Calculated properties

Compound & Space group & System & Functional & Remark & Result \\
\hline
gas-phase ion-pair formation e⁻ + Ru(CO)(NH3) → Ru(NH3)⁻ (as loosely held pieces) + CO⁺ + e⁻ & - & - & CCSD(T)//ωB97X-D3(BJ) & not checked against measurements & thermochemical reaction threshold ΔE(0 K) 15.95 eV \\
a-SiO₂ with a surface OH coverage of 4.1 per nm² & - & reaction O-H* + HfCl4 → O-HfCl3* + HCl, 1.45 nm² surface unit cell, gas-phase pressure of 10 Pa & transition-state theory on HSE06-D3(BJ)//r²SCAN+rVV10 & r2SCAN+rVV10 missed its lab check on sticking probabilities; one patch of a glass that a learned potential made; the slab has a lower form & log10 of the net turnover frequency in s⁻¹ at 150 °C, neglecting competing reactions 4.2; log10 of the net turnover frequency in s⁻¹ at 250 °C, neglecting competing reactions 4.1; log10 of the net turnover frequency in s⁻¹ at 350 °C, neglecting competing reactions 4.0; log10 of the net turnover frequency in s⁻¹ at 450 °C, neglecting competing reactions 3.9 \\
Cu₂O(100) with 5.6 bridging OH per 100 Å² (model for the native oxide on copper) & - & reaction O-H* + MoOF4 → O-MoOF3* + HF, lateral cell area: 1.43 nm² & HSE06-D3(BJ)//r²SCAN+rVV10 & not checked against measurements; its electronic state is in doubt & E(adsorbed products) − E(separated reactants) -1.25 eV; reaction energy between isolated reactants and isolated products -0.79 eV; product desorption energy 0.46 eV \\
bixbyite indium(III) oxide & Ia3̄, #206 & H interstitial, in the lowest-lying minimum on its diffusion path & HSE & not checked against measurements & minimum principal component of the elastic dipole tensor, charge state +1, Fermi level at the valence band maximum (positive for expansion) 2.8 eV; second-largest principal value of the elastic dipole tensor P_ij at q = +1 with the Fermi level at the valence band edge (positive sign for expansion) 3.4 eV; highest elastic dipole principal value for the defect with charge +1, Fermi level at the top of the valence band (expansion positive) 5.3 eV \\
a Si dangling bond (backed by two C and one N) near the interface of nitrided SiO2 on 4H-SiC(11-20) & - & 0.6 Å into the 4H-SiC from interface 1, total charge 0, reaction: Si-H → bare Si + H on a nearby anion & r²SCAN + harmonic transition-state theory & one path at one site in one model; the products have a lower arrangement; only H's modes are counted; no tunnelling; the same calculation in HSE06 missed its lab check & KIE (k_H/k_D) of the reverse reaction at 125 °C 4.3; KIE (k_H/k_D) of the reverse reaction at 400 °C 2.5 \\
gaseous AuH & - & name: gold monohydride & CCSD(T)//ωB97X-D3(BJ) & not checked against measurements & vertical ionization energy 10.17 eV; adiabatic IP 10.17 eV; vertical electron affinity 0.64 eV; EA_adiab 0.70 eV; anion VDE 0.79 eV \\
β-Si3N4 & P63/m & Ge on Si's site next to a vacancy of N, on the N site with 3 Si neighbours at a mean 1.74 Å, net spin 1 μB at charge -2 and 0 μB at charge -3, in a metastable form at charge -2 & HISS + one-dimensional multiphonon theory with HSE06 coupling & it has rearranged away from the named sites; the carrier changes its orbital on the way; other routes probably dominate; the repulsion is overstated; such values missed their lab check badly, and real capture can be far faster & direct non-radiative multiphonon capture cross-section for electrons at 300 K, defect initially in charge state -2 3.6e-24 cm² \\
gaseous Co(SiH3) & - & name: (silyl)cobalt & ωB97M-V//ωB97X-D3(BJ) & not checked against measurements; the double hybrid and the other functionals disagree; a ground state's spin is unsure & EA_adiab 0.74 eV; anion VDE 0.95 eV \\